Computed values

indium gallium oxide (amorphous, 2 In per 1 Ga), O atom (bonded to 2 In and 1 Ga; 2.94 Å from the defect) at interstitial H (charge -1; as a hydroxyl; nearest metals In at 2.5 Å, In at 2.6 Å, In at 2.7 Å, Ga at 2.8 Å and Ga at 3.1 Å) by LAK on r2SCAN geometries (remark: such values missed their lab check; a learned potential made the glass; metals trap two of the electrons, and in HSE06 such forms are almost never as stable as charge +1; includes a lasting rearrangement of the glass; the sign means little, as η is near 1) -> ¹⁷O quadrupole coupling constant (C_Q) -3.59 MHz